In experiments on ZnS (P63mc), the band gap is 3.85 eV (4H). When 4H-zinc sulfide is calculated with HSE06@PBE, the theoretical widest DOS gap near the Fermi level E_F is 3.639 eV and the theoretical HOMO-LUMO gap is 3.639 eV.

We ran PBE0 on Cs2SnI6 (Fm-3m) and found that its theoretical widest DOS gap near the Fermi level E_F is 2.419 eV and its theoretical HOMO-LUMO gap is 1.738 eV.

In the lab, undoped WSe2 (2H, P63/mmc) shows a band gap of 1.2 eV (bulk, indirect). We ran HSE06@PBE on a neutral Se vacancy in 2H-WSe2 (P63/mmc) (24-atom cell) and found that its theoretical widest DOS gap near the Fermi level E_F is 1.064 eV and its theoretical HOMO-LUMO gap is 1.064 eV.

When the (001) face of Si (silicon) (10.9 Å film, hydrogen-capped) is calculated with MACE-MPA-0 (machine-learned potential), the γ (relative to bulk and molecular H₂) is 0.526 J m⁻².

When the (110) face of vanadium niobium carbide VNbC₂ (P4/mmm) (8.7 Å film) is calculated with SevenNet-0 (machine-learned potential), the surface energy is 1.27 J m⁻².

We ran vdW-DF2 on the Cl_{O} defect in normal spinel magnesium orthotitanate (3.12% Cl) and found that its total spin moment per cell is 1 Bohr magnetons and its highest spin magnetic moment among all atomic sites is 0.565 Bohr magnetons.

We ran PBE on the (100) face of Ru-Co compound Ru₃Co (Imm2) (5.3 Å film) and found that its total magnetic moment per atom is 0.36 Bohr magnetons per atom.

When the W-Mo-Al compound WMoAl₁₀ (P312) is calculated with EAM (force field), the elastic modulus C44 is 14.50 GPa and the Voigt-Reuss-Hill Poisson ratio ν_VRH is 0.364.

When epsilon-Ag3Sn (Pmmn) is calculated with PBE, the density of states within about 0.4 eV of the Fermi energy is 0.283 states/eV per atom.

When the As_{S} defect (site 2 of 3) in Sn₂S₃Se (Imm2) (1 in 12) is calculated with PBEsol, the substitution energy E_sub is 1.73 eV.

When BAlNP (Pmc2₁) is calculated with PBEsol, the mean atomic volume is 11.5 Å³/atom.

When the neutral Vac_{N} defect (site 5 of 8) in GeSi₂N₄ (Pm) (28-atom cell, from the pure elements) is calculated with MACE-MPA-0 (machine-learned potential), the formation enthalpy is 4.73 eV.

We ran PBE+U on Ti₂HfSrBa₂O₉ (Cmmm) (remark: doubtful) and found that its directionally averaged hole effective mass (harmonic mean) is 1.256 m₀.

When a sheet of GeBr₂ (germanium dibromide) is calculated with r2SCAN, the IP is 6.59 eV.

We ran PET-MAD-S 1.6 (machine-learned potential) on the Cu-Zn-Pd compound Cu₃Zn₂Pd (P-3m1) and found that its Γ-point frequency of the computational cell's topmost phonon branch is 227.3 cm-1.

When NbW3Se3STe4 (Pm) is calculated with PET-OMat-S (machine-learned potential) (remark: doubtful: it includes the strain energy of another functional's geometry), the mixing enthalpy with respect to Pm NbW₃Se₄Te₄ and Pm NbW₃S₄Te₄ is 1.053 meV atom⁻¹.

We ran PBEsol on Al₂Ga₂As₃Sb (Pmm2) and found that its mean atomic volume is 24.2 Å³/atom.

When the (100) surface of Ti2SiGe3 (C2) (8.6 Å film) is calculated with r2SCAN (remark: doubtful: it includes the strain energy of another functional's geometry), the surface energy is 1.50 J m⁻².

We ran LDA (VWN) on a sheet of TiS₂ (titanium disulfide) (P-3m1) (1 layer) (remark: doubtful) and found that its density of states within about 0.2 eV of the Fermi energy is 0.175 states/eV per atom.

When InAl3Sb4 (Pmm2) is calculated with PBE, the Debye temperature from elastic constants is 253.5 K.

We ran PBEsol on the (100) surface of Ca2CuO2Cl2 (I4/mmm) (9.6 Å film) and found that its density of states within about 0.2 eV of the Fermi energy is 0.180 states/eV per atom.

When a sheet of 2H-tantalum disulfide (3 layers) is calculated with LDA, the density of states within about 0.2 eV of the Fermi energy is 0.738 states/eV per atom.

We ran PBEsol on the Al_{Sn} defect in cadmium tin antimonide CdSnSb₂ (R3m) (1 in 7) and found that its unit-cell edge length a is 4.578 Å, its lattice constant c is 22.36 Å, its mean dopant–neighbour distance over the 4 closest atoms is 2.724 Å and its relative change in volume per atom is -1.495 %.

We ran PBE on a neutral Sc vacancy (site 2 of 2) in YSc2InN4 (I-4m2) (32-atom cell) and found that its average outward relaxation of the first-neighbor shell around the defect is 0.186 Å and its maximum displacement of a host atom from its unrelaxed position is 0.223 Å.